Simulation summary

perovskite SrTiO3 with 1 In for Ti and 1 Nb for Ti in 8 formula units, lowest arrangement found, stress-free, space group P1, pseudocubic axes a ≤ b ≤ c
functional: PBEsol on r²SCAN+rVV10 geometries
remark: not checked against measurements
mean Born effective charge of Nb along a: 8.02 e
mean Born effective charge of Nb along b: 6.50 e
mean Born effective charge of Nb along c: 8.06 e
mean Born effective charge of In along a: 4.11 e
mean Born effective charge of In along b: 4.11 e
mean Born effective charge of In along c: 4.11 e

ordered Hf<sub>0.5</sub>Zr<sub>0.5</sub>O<sub>2</sub> (space group Pc), nitrogen–scandium defect pair (N<sub>O</sub>–Sc<sub>Hf</sub>), polar orthorhombic phase, Hf and Zr in alternate (001) planes, charge +1, spin 1/2, on the O site with 2 Hf and 1 Zr at a mean 2.11 Å, about C1 symmetry, nucleus: O with 2 Zr at 2.04 to 2.15 Å and 1 Hf at 2.09 Å, 2.58 Å from the atom with the most spin
functional: DFT-HSE06
principal ¹⁷O hyperfine value (smallest in size): -4.01 MHz
principal ¹⁷O hyperfine value (middle in size): -4.34 MHz
principal ¹⁷O hyperfine value (largest in size): -19.0 MHz
core-polarization part of the isotropic ¹⁷O hyperfine coupling: 3.89 MHz

interstitial Mo in amorphous Sc<sub>2</sub>O<sub>3</sub>, charge state +1, E<sub>F</sub> at midgap, averaged over the lowest-energy site of each cell
functional: DFT-r2SCAN
remark: not checked against measurements; a learned potential made the glass; charge or spin leaves the guest in some cells
solution energy (against bulk Mo): 2.49 eV
solution energy (against a free Mo atom): -3.12 eV

rutile GeO<sub>2</sub>, gallium dopant on a germanium site (Ga<sub>Ge</sub>), charge 0, spin 1/2, about Cs symmetry, nucleus: O with 2 Ge at 1.84 to 1.86 Å and 1 Ga at 1.95 Å, 2.75 Å from the atom with the most spin, mean of 2 alike
functional: DFT-HSE06
isotropic ¹⁷O hyperfine coupling a: -2.75 MHz
axial ¹⁷O hyperfine coupling b (A∥ = a + 2b): -4.03 MHz
quadrupole coupling eQVzz/h of ¹⁷O: 7.27 MHz
field-gradient asymmetry η: 0.25
net spin on the atom (in its Voronoi cell): 0.020 electrons
net s spin on the atom (in its PAW sphere): 0.001 electrons

β-Si3N4(0001) with 6.0 NH2 and 6.0 NH per nm², reaction N-Al(NH2)(OiPr)* + NH3 → N-Al(NH2)2* + iPrOH (co-reactant's ligand exchange; following N-H* + AlMe2(OiPr) → N-AlMe(OiPr)* + CH4 and then N-AlMe(OiPr)* + NH3 → N-Al(NH2)(OiPr)* + CH4; the grafted Al is bonded to one N and two NH2 of the surface), 1.50 nm² cell
functional: HSE06-D3(BJ)//r²SCAN+rVV10
remark: not checked against measurements
reaction energy (from the separated reactants to the separated products): 0.93 eV
reaction energy (from the separated reactants to the separated products, at the best site found): 0.76 eV
reaction energy (from the separated reactants to the adsorbed products, before desorption): 0.16 eV
desorption energy of the gaseous product: 0.77 eV

wurtzite AlN, zirconium–vacancy defect pair (Zr<sub>Al</sub>–Va<sub>Al</sub>), defect charge 0, total spin 1, approximate point group Cs
functional: DFT-HSE06
net spin on all the Al atoms: 0.02 electrons
net spin on all the N atoms: 1.98 electrons
net spin on all the Zr atoms: 0.00 electrons

BN (space group P63mc), (10-10) surface, wurtzite structure, 19.8 Å slab, relaxed in the 1×1 cell, cut between atomic planes 1.47 Å apart, with B and N outermost on both sides, for the B atom 0.56 Å below the outermost atom
functional: DFT-r2SCAN
outward displacement from the bulk site: 0.12 Å
lateral displacement from the bulk site: 0.03 Å
Bader charge: 2.26 e
shortest B-N distance: 1.505 Å

Sn_Al substitution at the Σ3 (111)[1-10] STGB in CsCl-type RuAl, 3.24 solute atoms/nm²
functional: LAK + Landauer transport
remark: the same calculation in r2SCAN missed its lab check on pure metals' clean boundaries; may not be converged
specific resistance added to the clean boundary's: -0.4 fΩ m²
specific resistance: 1.13 fΩ m²
mean electron reflection probability: 61.0 %
Landauer conductance per area: 0.5401 ×10¹⁵ S/m²

gaseous GaMeBr2, name: dibromo(methyl)gallium
functional: binary-encounter-Bethe (BEB) theory on G0W0 levels//ωB97X-D3(BJ)
remark: not checked against measurements
total electron-impact ionization cross section at 12 eV: 0.634 Å²
total electron-impact ionization cross section at 15 eV: 2.84 Å²
total electron-impact ionization cross section at 20 eV: 6.50 Å²
total electron-impact ionization cross section at 30 eV: 10.9 Å²
total electron-impact ionization cross section at 50 eV: 14.0 Å²
total electron-impact ionization cross section at 70 eV: 14.4 Å²

cubic AlAs, titanium dopant on an aluminum site (Ti<sub>Al</sub>), most stable configuration of each charge state
functional: DD-r²SCAN
remark: not checked against measurements
isotropic principal value of the elastic dipole (positive if it expands the crystal) (charge +1, Fermi level at the valence band top): 1.7 eV

Si(111) with adsorbed H covering the rest of the surface, band of the symmetric Ge-H stretch of GeH3 bonded to Si (2 modes per cell) at the reacting site after the step Ge2H6(g) → GeH3* + GeH3* (at two neighbouring top atoms (bare Si and bare Si)), 1.2 nm² per periodic cell
functional: DFT-PBEsol
remark: not checked against measurements; the product may have lower forms; rough, from few k-points
infrared intensity (per cell, summed over both in-plane directions): 1.0 km/mol

reaction Ni(iPr-amd)* + H* → Ni* + HiPr-amd* on Ni/Si-terminated NiSi(010) (axes b < a < c), HiPr-amd: N,N'-diisopropylacetamidine, iPr-amd: N,N'-diisopropylacetamidinate
functional: harmonic transition-state theory on optB88-vdW//rev-vdW-DF2
remark: the same calculation in rev-vdW-DF2 missed its lab check on barriers
log10 of the forward rate constant in s⁻¹ (200 °C, per site at unit coverages): -2.0
log10 of the forward rate constant in s⁻¹ (300 °C, per site at unit coverages): 0.7
log10 of the forward rate constant in s⁻¹ (400 °C, per site at unit coverages): 2.6
log10 of the backward rate constant in s⁻¹ (300 °C, per site at unit coverages): 4.5

amorphous Nb2O5, reaction Nb-O + H2 → Nb-H + H-O of one molecule with one Nb-O bond, at one 1.86 Å bond picked as typical, with the attacked Nb bonded to 6 O, and the leaving O to 2 Nb at an angle of 145° to the bond
functional: rev-vdW-DF2 on r²SCAN+rVV10 geometries
remark: not checked against measurements; a learned potential made the glass; the search is unsure in glasses with a metal
energy of the molecule beside the bond before it reacts (relative to the free gas and the empty glass): 0.14 eV

cubic BAs (space group F-43m), Sb on B's site at the coherent twin boundary on (111), twinned by rotation, not reflection, net charge 0
functional: PBEsol on rescaled r²SCAN geometries (VASP)
remark: not checked against measurements
segregation energy (on the site nearest the fault plane, negative if bound): 0.006 eV
segregation energy (on the lowest site near the fault, negative if bound): -0.364 eV

Ga-Zn-O in the amorphous phase (Ga:Zn at. ratio 1:2), Ga atom (neighbours O at 1.81, 1.85, 1.86 and 1.91 Å; nearest metal Zn at 2.77 Å; 4.57 Å from the defect) at an O vacancy holding one H (charge 0; as H on metal; the missing O was bonded to 2 Ga and 1 Zn; nearest metals Ga at 1.7 Å, Ga at 2.0 Å, Zn at 2.1 Å, Zn at 2.5 Å and Zn at 3.4 Å)
functional: DFT-r2SCAN
remark: a learned potential made the glass; this form is never the stable one in HSE06
net s spin on the atom (in its PAW sphere): 0.003 electrons
net p spin on the atom (in its PAW sphere): 0.002 electrons
net d spin on the atom (in its PAW sphere): 0.001 electrons

cubic Y<sub>2</sub>O<sub>3</sub> (space group Ia-3), tin dopant on an yttrium site (Sn<sub>Y</sub>), Y site, CN = 6 (O), d<sub>avg</sub> = 2.28 Å, M = 0 μB (q = -1), 1 μB (q = -2)
functional: DFT-HSE06
remark: one charge is never the lowest (negative U); such values missed their lab check
relaxation energy (charge -1, from the geometry of charge -2): 1.42 eV
Huang Rhys factor (charge -1, from the geometry of charge -2): 56
effective phonon energy (charge -1, along the -1/-2 configuration coordinate): 22 meV
effective phonon energy (charge -2, along the -1/-2 configuration coordinate): 17 meV